First-principles data

Within DFT (LDA), PdPtTa<sub>6</sub> (Pm-3) is found to have a calculated VBM–CBM gap of 0.00 eV.

A free-standing 2D crystal of AlSe (under an in-plane biaxial strain of +1%) was studied in DFT-r2SCAN, where its ionization potential (IP) equals 5.99 eV.

O<sub>3</sub>RuSr (P2<sub>1</sub>/m) was studied in MACE-MPA-0 (machine-learned potential), where its lowest optical phonon frequency at Γ (imaginary shown as negative) equals 86.03 cm⁻¹.

Within PET-MAD-S 1.6 (machine-learned potential), NbRhV<sub>4</sub> (F-43m) (uniaxially strained by +3% along [001]) is found to have a V/N of 14.2 Å3/atom.

In experiments on GeMg2O4 (spinel, Fd-3m), the optical gap is 5.1 eV (film, spectroscopic ellipsometry). Within B3LYP, GeMg<sub>2</sub>O<sub>4</sub> (I-42d) (in the Mg<sub>2</sub>SiO<sub>4</sub> lattice) is found to have a calculated E<sub>g</sub>^dir of 5.933 eV.

Within DFT (LDA), Ti4Pt5Pd (P4/mmm) is found to have a DOS near E<sub>F</sub> (about ±0.2 eV) of 1.107 states/eV per atom.

RbTlAg2Te2 (P-3m1) was studied in DFT-r2SCAN, where its effective mass of electrons equals 0.10 m_e.

Mg<sub>2</sub>O<sub>6</sub>TiZr (R3) was studied in DFT-HSE06, where its calculated E<sub>g</sub>^dir equals 5.258 eV.

Within DFT-PBEsol, Cs2SnF4I2 (I4/mmm) (remark: without LO-TO splitting) is found to have a highest optical phonon frequency at Γ of 497 cm⁻¹.

Within GFN1-xTB (tight binding), Al<sub>3</sub>As<sub>6</sub>BGa<sub>2</sub> (Cm) (+2.4% biaxial (010) strain at constant perpendicular cell length) is found to have a strain energy per atom of 11.85 meV atom⁻¹ and an average in-plane stress (σ<sub>xx</sub> + σ<sub>yy</sub>)/2 (tensile > 0) of 3.594 GPa.

NbOTa (P4mm) was studied in rVV10, where its lowest optical phonon frequency at Γ (imaginary shown as negative) equals 75.06 cm⁻¹.

As measured, unstrained Al12Mn (1/0 cubic approximant, Im-3) has a = 7.5 Å. G-phase Al<sub>12</sub>Mn (uniaxially strained by +0.75% along [111]) was studied in DFT-r2SCAN, where its unit-cell edge length a equals 7.418 Å, its density equals 3.081 g/cm³, its average nearest-neighbor distance equals 2.644 Å, its shortest Al nearest-neighbour distance equals 2.637 Å, its longest Al–X distance (X = first-shell neighbor) equals 2.902 Å and its mean lateral strain ε<sub>lat</sub> equals -0.131 %.

Within HISS, tetragonal OPb ([100], [001] shear strain component = +6.75%) (remark: doubtful) is found to have a harmonic mean of the directional hole effective masses of 2.588 m_e.

Cm<sub>3</sub>CdO<sub>4</sub> (R-3m) was studied in DFT-r2SCAN, where its bulk modulus B<sub>0</sub> equals 130 GPa.

Within B3LYP, In4AlGa5As8Bi2 (C2) (+2.25% shear strain between [010] and [100]) (remark: doubtful: the k-mesh, or the interpolation on it, may be too coarse) is found to have a calculated VBM–CBM gap of 0.28 eV.

Ge2SnS2Te (P3m1) was studied in DFT (LDA), where its effective mass of electrons equals 0.30 m_e.